DFT results

(111) surface of silicon with one H atop every top-layer Si atom, etch step H2O2(g) → H2O (near the surface, with no covalent bond to it) + O (on its neighbour Si and the site's own Si), with the surface's Si-Si (the named bond) parted (the first reaction of H2O2 near the Si-Si back bond of (*Si)3SiF), cell area 1.15 nm² / r2SCAN+rVV10 (remark: not checked against measurements) / adsorption energy of the unreacted molecule (negative = exothermic): -0.29 eV / energy change from the separated reactants to the product: -4.92 eV
α-cristobalite SiO2(101) surface with a single-silanol density of 4.9 nm⁻², reaction O-Si(SiCl3)Cl2* + NH3 → O-Si(SiCl3)Cl(NH2)* + HCl (co-reactant's ligand exchange; following O-H* + Si2Cl6 → O-Si(SiCl3)Cl2* + HCl; the grafted Si is bonded to one O of the surface; SiCl3 = trichlorosilyl), surface supercell of 1.63 nm² / ωB97M-V//r2SCAN+rVV10 with a CCSD(T) cluster correction (remark: not checked against measurements) / precursor-state adsorption energy before reaction (negative = bound): -0.81 eV / energy change on going from the separated reactants to the separated products: 0.15 eV / energy of reaction from isolated reactants to adsorbed products, before any product desorbs: -0.16 eV / desorption energy of the gaseous product: 0.31 eV